DFT results

Crystal  Symmetry  Method  Remark  Formation energy per atom [eV/atom]
SrY₂S₃  Immm, no. 71  HSE06  doubtful: it includes the strain energy of another functional's geometry  -2.17